DFT results

| Crystal | Case | Method | Remark | Electron affinity from the bulk CBM at the positive polar surface [eV] | Electron affinity of the P− face measured from the bulk E_C [eV] |
|---|---|---|---|---|---|
| a free-standing (001) film of 6 cation layers cut from polar orthorhombic (Pca21) HfO2 | polar axis c, 1×2 cell, with 3 × (F⁻ added on the positive face and O replaced by F on the negative face) per 52 Å² cell | HSE06 on r2SCAN+rVV10 geometries | not checked against measurements; it may have no barrier to the lower form; only metastable; the k-mesh can miss a band edge | 2.35 | 2.93 |